Computed values

We ran GGA-PBEsol on C atoms randomly occupying interstitial sites in cobalt disilicide (space group Fm-3m) (concentration of 2.9 per 100 lattice sites, starting from the MLIP-selected site) (remark: the interstitials may not be on their most stable site; not fully relaxed) and found that its root-mean-square displacement of the atoms from their lattice sites is 0.30 Å, its largest principal strain against the perfect crystal at equal volume (in any cell, uncertain by up to 2 points) is 0.6 %, its mean number of Si neighbors of an interstitial is 4.1 and its mean number of Co neighbors of an interstitial is 1.
When randomly placed Sn atoms on Ru sites in Ru (space group P63/mmc) (3.1 per 100 lattice sites) is calculated with GGA-PBEsol, the root-mean-square displacement of the atoms from their lattice sites is 0.05 Å and the largest principal strain against the perfect crystal at equal volume (in any cell, uncertain by up to 2 points) is 0.3 %.
When randomly distributed As_Al substitutional defects in aluminium (space group Fm-3m) (2.9 defects per 100 lattice sites) is calculated with GGA-PBEsol, the root-mean-square displacement of the atoms from their lattice sites is 0.03 Å and the largest principal strain against the perfect crystal at equal volume (in any cell, uncertain by up to 2 points) is 0.9 %.
When randomly placed Cl atoms on Si sites in TiSi2 (space group Fddd) (6.2 per 100 lattice sites, or 9% of the Si sites) is calculated with GGA-PBEsol, the root-mean-square displacement of the atoms from their lattice sites is 0.12 Å and the largest principal strain against the perfect crystal at equal volume (in any cell, uncertain by up to 2 points) is 0.7 %.
When randomly distributed Sb_Al substitutional defects in copper dialuminide (space group I4/mcm) (4% of Al sites, equivalent to 2.9 per 100 total lattice sites) is calculated with GGA-PBEsol, the root-mean-square displacement of the atoms from their lattice sites is 0.06 Å and the largest principal strain against the perfect crystal at equal volume (in any cell, uncertain by up to 2 points) is 0.8 %.
We ran GGA-PBEsol on randomly distributed Ge_Al substitutional defects in scandium trialuminide (space group Pm-3m) (8% of Al sites, equivalent to 5.8 per 100 total lattice sites) and found that its root-mean-square displacement of the atoms from their lattice sites is 0.04 Å and its largest principal strain against the perfect crystal at equal volume (in any cell, uncertain by up to 2 points) is 0.2 %.